Computed values

GaAlAsSb (space group P3m1) was studied in PBE+D3, where its E_form equals -0.27 eV per atom.